DFT results

Compound; Space group; Theory; Result
BrSbSe; R3m, no. 160; r²SCAN+rVV10; E_f -0.4 eV/atom
C4Ge5V8; P-6m2, no. 187; r2SCAN meta-GGA; "crystal density 6.59 g/cc; energy relative to competing phases 20 meV atom⁻¹; E_coh 5.60 eV/atom; D(E_F) 0.58 per eV per atom"